Computed values

3C-SiC [F-43m], Al on Si's site
functional: DD-RSH-CAM + a hydrogenic model with r2SCAN's band mass
remark: this method missed its lab check
transition level above valence band (0/-1): 0.18 eV
transition level below conduction band (0/-1): 2.26 eV
measured: SiC (3C, F-43m): defect level above the valence band 254 meV (for Al, acceptor, photoluminescence)

rutile magnesium difluoride [P42/mnm, tetragonal], Mo dopant on a Mg site
functional: r2SCAN with HSE06 band edges
remark: less sure for a partly filled d or f shell; the host's gap may be too narrow
transition level above valence band (+1/0): 7.14 eV
transition level below conduction band (+1/0): 2.33 eV

cubic yttrium(III) oxide [Ia-3, cubic], Cu interstitial defect
functional: HSE06 hybrid DFT
remark: a lower state may be missing; the guest may have taken a host atom's site; the carriers may be the host's own; less sure for a partly filled d or f shell; the host's gap may be too narrow; this method missed its lab check
transition level above valence band (+1/-1): 4.61 eV
transition level below conduction band (+1/-1): 1.05 eV

monoclinic HfO2 [P21/c], interstitial N, in its lowest form at each charge
functional: HSE06 hybrid DFT
remark: not checked against measurements
transition level above valence band (+2/+1): 2.01 eV
pressure coefficient of the transition level's height above the valence band (+2/+1): -16 meV/GPa
pressure coefficient of the transition level's depth below the conduction band (+2/+1): 16 meV/GPa

GeSi3 [P-4m2, tetragonal], Ba dopant on a Ge site, an ordered alloy
functional: HSE06 hybrid DFT
remark: this method missed its lab check
transition level above valence band (0/-1): 0.54 eV
transition level below conduction band (0/-1): 0.38 eV

beta-gallia [C2/m, monoclinic], Ag dopant on a Ga site, on the Ga site with 6 O neighbours at a mean 2.00 Å, net spin 2 μB at charge 0 and 1 μB at charge -1
functional: DD-r2SCAN
transition level above valence band (0/-1): 2.89 eV
transition level below conduction band (0/-1): 2.65 eV

diamond cubic elemental silicon, pair made of a F interstitial defect and substitutional As, in its lowest form at each charge
functional: DD-r2SCAN
remark: the pair may not be bound
transition level above valence band (+2/0): 0.21 eV
pressure coefficient of the transition level's height above the valence band (+2/0): -18 meV/GPa
pressure coefficient of the transition level's depth below the conduction band (+2/0): 1 meV/GPa

2H-tungsten(IV) selenide, Zr dopant on a W site
functional: HSE06 hybrid DFT
remark: less sure for a partly filled d or f shell
transition level above valence band (-1/-2): 0.74 eV
transition level below conduction band (-1/-2): 0.77 eV